First-principles data

Crystal	Case	Theory	Remark	Lower limit of log10 of the uptake rate on bare Si over that on Al2O3 (400 °C)	Lower limit of log10 of the uptake rate on bare Si over that on Al2O3 (500 °C)	Lower limit of log10 of the uptake rate on bare Si over that on Al2O3 (600 °C)	Upper limit of log10 of the uptake rate on bare Si over that on Al2O3 (400 °C)	Upper limit of log10 of the uptake rate on bare Si over that on Al2O3 (500 °C)	Upper limit of log10 of the uptake rate on bare Si over that on Al2O3 (600 °C)
clean Si(100)-p(2×2) with buckled dimers vs. amorphous Al2O3 with 7.2 OH/nm²	initial uptake of AsH3 with no inhibitor, precursor at 10 Pa	transition-state theory on rev-vdW-DF2//r²SCAN+rVV10 (no better than guessing on published processes)	this method missed its lab check on sticking probabilities; first steps on ideal surfaces, not a film's selectivity; one patch of a glass that a learned potential made; the limits are for a further step that takes 1 s or no time; the slab has a lower form; this approach missed its lab check on selectivity; uptake on Al2O3 may be too low	7.8	5.0	2.9	16.9	16.6	16.3